First-principles data

At the HSE level, C11H14BCoF4 in Cc shows a calculated minimum direct band gap of 4.15 eV and a calculated band gap including spin-orbit coupling of 4.06 eV.
According to HSE, NaTl3Ce2Se6 in C2/m has a calculated minimum direct band gap of 1.16 eV, a calculated band gap including spin-orbit coupling of 1.04 eV and a calculated smallest same-k valence-to-conduction gap with SOC of 1.04 eV.
At the HSE level, calcium cobalt oxide (CaCo2O4) in Pnma shows a calculated minimum direct band gap of 3.55 eV and a calculated band gap including spin-orbit coupling of 3.55 eV.
At the HSE level, rubidium silver aluminum hydride (Rb2AgAlH6) in I4/mmm shows a calculated minimum direct band gap of 3.10 eV and a calculated band gap including spin-orbit coupling of 2.10 eV.
At the HSE level, cesium rhodium fluoride (CsRhF6) in R-3 shows a calculated minimum direct band gap of 2.07 eV.
At the HSE level, C12H18N2O2 in P2_1/c shows a calculated minimum direct band gap of 6.18 eV and a calculated band gap including spin-orbit coupling of 6.12 eV.
At the HSE level, Ca2InNbO6 in P21/c shows a calculated minimum direct band gap of 5.28 eV and a calculated band gap including spin-orbit coupling of 5.08 eV.
According to HSE, C24H23BrO3 in P1 has a calculated minimum direct band gap of 3.74 eV and a calculated band gap including spin-orbit coupling of 3.64 eV.
At the HSE level, Tl2Bi2SnO6 in P-3 shows a calculated minimum direct band gap of 3.15 eV, a calculated band gap including spin-orbit coupling of 2.15 eV and a calculated smallest same-k valence-to-conduction gap with SOC of 3.05 eV.
At the HSE level, magnesium nickel cobalt oxide (MgNiCo3O8) in R-3m shows a calculated minimum direct band gap of 2.10 eV.
At the r²SCAN+rVV10 level, lithium silver bromide (LiAg2Br3) in Cc shows a calculated minimum direct band gap of 2.28 eV.
According to HSE, potassium silver plutonium sulfide (K2AgPu2S6) in C2/m has a calculated minimum direct band gap of 0.78 eV.
At the HSE level, lead mercury neptunium oxide (Pb2HgNpO6) in R3 shows a calculated minimum direct band gap of 3.00 eV.
At the HSE level, rubidium silver neptunium sulfide (Rb3AgNp2S6) in C2/m shows a calculated minimum direct band gap of 2.11 eV.
According to HSE, Na2AgPS4 in Pmn21 has a calculated minimum direct band gap of 3.04 eV and a calculated band gap including spin-orbit coupling of 3.03 eV.
At the HSE level, C11H16Cl2HgN4 in P-1 shows a calculated minimum direct band gap of 4.74 eV, a calculated band gap including spin-orbit coupling of 4.75 eV and a calculated smallest same-k valence-to-conduction gap with SOC of 4.76 eV.
According to r²SCAN, RhO(OH) in Pmn21 has a calculated minimum direct band gap of 1.69 eV.
According to HSE, Fr2IF in P4/nmm has a calculated minimum direct band gap of 4.66 eV, a calculated band gap including spin-orbit coupling of 4.27 eV and a calculated smallest same-k valence-to-conduction gap with SOC of 4.27 eV.
According to HSE, Dy4Te3S4 in C2/m (remark: 4f levels left out) has a calculated minimum direct band gap of 2.09 eV, a calculated band gap including spin-orbit coupling of 2.01 eV and a calculated smallest same-k valence-to-conduction gap with SOC of 2.02 eV.
At the HSE level, Zr2FeNiSb2 in R3m shows a calculated minimum direct band gap of 1.58 eV, a calculated band gap including spin-orbit coupling of 1.35 eV and a calculated smallest same-k valence-to-conduction gap with SOC of 1.58 eV.
At the r²SCAN+rVV10 level, CsLiPuTe3 in Cmcm shows a calculated minimum direct band gap of 0.34 eV and a calculated band gap including spin-orbit coupling of 0.14 eV.
According to HSE, Tm4(Te4O10)(SO4)4 in P-1 (remark: 4f levels left out) has a calculated minimum direct band gap of 5.19 eV, a calculated band gap including spin-orbit coupling of 5.16 eV and a calculated smallest same-k valence-to-conduction gap with SOC of 5.16 eV.
According to HSE, TlTc(SO4)2 in R-3 has a calculated minimum direct band gap of 2.37 eV.
According to HSE, K2PbGeO4 in Pmn2_1 has a calculated minimum direct band gap of 4.41 eV, a calculated band gap including spin-orbit coupling of 4.17 eV and a calculated smallest same-k valence-to-conduction gap with SOC of 4.20 eV.
According to HSE, RbGdBeS3 in Cmcm has a calculated minimum direct band gap of 3.61 eV.
At the HSE level, Li6I5Br in C2/m shows a calculated minimum direct band gap of 5.17 eV, a calculated band gap including spin-orbit coupling of 4.80 eV and a calculated smallest same-k valence-to-conduction gap with SOC of 4.80 eV.
According to HSE, C30H44P2PtS2 in P-1 has a calculated minimum direct band gap of 3.62 eV, a calculated band gap including spin-orbit coupling of 3.58 eV and a calculated smallest same-k valence-to-conduction gap with SOC of 3.60 eV.
At the r²SCAN level, KTlH2Cl4 in I422 shows a calculated minimum direct band gap of 4.66 eV and a calculated band gap including spin-orbit coupling of 3.94 eV.
According to HSE, thallium copper bromide (Tl2CuBr4) in P4/mmm has a calculated minimum direct band gap of 1.78 eV and a calculated band gap including spin-orbit coupling of 1.68 eV.
According to r²SCAN, BaLaZnNbO6 in P1 has a calculated minimum direct band gap of 3.68 eV.
According to HSE, V3Al in Fm-3m has a calculated minimum direct band gap of 0.89 eV.
According to HSE, ordered MgI0.5Br1.5 in P-3m1 has a calculated minimum direct band gap of 5.28 eV, a calculated band gap including spin-orbit coupling of 5.00 eV and a calculated smallest same-k valence-to-conduction gap with SOC of 5.00 eV.